First-principles data

When Sc2TiGaC in P4/mmm is calculated with r2SCAN, the real relative permittivity (n² − k²) at 633 nm is 15 and the imaginary permittivity ε″ at 633 nm is 21.
We ran r2SCAN on Ca2AlGe2 in P4/mbm and found that its real relative permittivity (n² − k²) at 633 nm is 7.4 and its imaginary permittivity ε″ at 633 nm is 21.
We ran r2SCAN on Al<sub>15</sub>GaCu<sub>4</sub>La<sub>5</sub> in #107 and found that its real relative permittivity (n² − k²) at 633 nm is -3.1 and its imaginary permittivity ε″ at 633 nm is 26.
When InCaAs in #129 is calculated with r²SCAN+rVV10, the real relative permittivity (n² − k²) at 633 nm is 4.6 and the imaginary permittivity ε″ at 633 nm is 8.8.
We ran r2SCAN on CoCrV<sub>6</sub> in #200 and found that its real relative permittivity (n² − k²) at 633 nm is -10 and its imaginary permittivity ε″ at 633 nm is 39.
We ran r2SCAN on Y3SnN2 in P63/mmc and found that its real relative permittivity (n² − k²) at 633 nm is -3.4 and its imaginary permittivity ε″ at 633 nm is 13.
We ran r2SCAN on CuPd<sub>4</sub>Nb in #12 and found that its real relative permittivity (n² − k²) at 633 nm is 4.1 and its imaginary permittivity ε″ at 633 nm is 30.
When Ga<sub>3</sub>NiSr<sub>2</sub>Ge<sub>4</sub> in #115 is calculated with r2SCAN, the real relative permittivity (n² − k²) at 633 nm is -3.3 and the imaginary permittivity ε″ at 633 nm is 17.
We ran r2SCAN on In<sub>2</sub>Cu<sub>4</sub>La<sub>3</sub> in #12 and found that its real relative permittivity (n² − k²) at 633 nm is -7.1 and its imaginary permittivity ε″ at 633 nm is 18.
When K2Sc2Sb2S in I4/mmm is calculated with r²SCAN+rVV10, the real relative permittivity (n² − k²) at 633 nm is 8.8 and the imaginary permittivity ε″ at 633 nm is 6.3.
When AgScY<sub>4</sub> in #123 is calculated with r2SCAN, the real relative permittivity (n² − k²) at 633 nm is -0.36 and the imaginary permittivity ε″ at 633 nm is 15.
When NbFeSn in F-43m is calculated with r2SCAN, the real relative permittivity (n² − k²) at 633 nm is 15 and the imaginary permittivity ε″ at 633 nm is 21.
When GaRh<sub>2</sub>BaP in #107 is calculated with r2SCAN, the real relative permittivity (n² − k²) at 633 nm is 0.14 and the imaginary permittivity ε″ at 633 nm is 14.
When Ga<sub>4</sub>InAg in #12 is calculated with r2SCAN, the real relative permittivity (n² − k²) at 633 nm is -35 and the imaginary permittivity ε″ at 633 nm is 29.
When Zn<sub>6</sub>PdIr in #25 is calculated with r2SCAN, the real relative permittivity (n² − k²) at 633 nm is -7.3 and the imaginary permittivity ε″ at 633 nm is 17.
We ran r2SCAN on FeMoB<sub>2</sub> in #38 and found that its real relative permittivity (n² − k²) at 633 nm is 1.1 and its imaginary permittivity ε″ at 633 nm is 24.